crystal & symmetry & case & method & bulk modulus [GPa] & expt. \\
\hline
ordered Sn$_{0.25}$Si$_{0.75}$ & P$\bar{4}$m2 & +0.75% biaxial strain in the (001) plane & PBEsol & 73 & - \\
L12 Ni$_{3}$Sn & Pm$\bar{3}$m & - & PBEsol & 189 & - \\
ScTiN2 & P4/mmm & - & PBEsol & 253 & - \\
Ca$_{3}$CdHg$_{2}$ & P$\bar{3}$m1 & - & PET-OMAD-S (machine-learned potential) & 38 & - \\
MgCu2-type CaAl$_{2}$ & - & - & PBEsol & 60 & bulk modulus = 47 GPa \\
δ-Pd$_{2}$Al$_{3}$ & P$\bar{3}$m1 & - & PBEsol & 141 & - \\
NaHF$_{2}$ & R$\bar{3}$m & - & PBEsol & 35 & - \\
TiWN & P3m1 & - & r2SCAN & 276 & - \\